ScTaAl2(112) surface (I4/mmm) by r2SCAN → work function φ 4.15 eV
Li5CoN3 (Imm2) by r2SCAN → formation energy per atom -0.41 eV per atom
SrSnTe2 (P-3m1) by r²SCANh → net spin moment 0.00 μB per atom
YRu2As2(103) surface (I4/mmm) by r2SCAN → surface energy per unit area 1.10 J m-2